TiGeO₄ (P2₁/c, monoclinic) | r2SCAN + spin-orbit coupling | undoped Seebeck coefficient with scattering by density of states (900 K): 127 μV/K
Ga₅P₃Se₃ (Pmm2, orthorhombic) | HSE06 + spin-orbit coupling | undoped Seebeck coefficient with scattering by density of states (900 K): -805 μV/K
RhSi3P3 (P21) | HSE06 + spin-orbit coupling | undoped Seebeck coefficient with scattering by density of states (900 K): -2 μV/K
Cs₅Nb₂S₄Cl₉ (Immm, orthorhombic) | r2SCAN + spin-orbit coupling | undoped Seebeck coefficient with scattering by density of states (900 K): 409 μV/K